Calculated properties

HNEt2 adsorbed on Ru(0001), with a quarter layer of O in hcp hollows (2×2), coverage 0.99 per nm², intact by rev-vdW-DF2 -> minimum N-Ru distance between adsorbate N and surface Ru 2.33 Å